First-principles data

Crystal, Case, Theory, Remark, k_L (T = 200 K) [W/(m·K)], k_L (T = 400 K) [W/(m·K)], k_L (T = 600 K) [W/(m·K)]
zinc blende BN, "point defect O_N, 1×10²⁰ cm⁻³ of defects in the +1 charge state, neglecting phonon-carrier scattering", PBEsol (partly with r²SCAN force constants) + T-matrix and Boltzmann transport, the same calculation in r2SCAN missed its lab check on dopants that give free carriers; the defect's scattering is probably a little low, 1460, 519, 371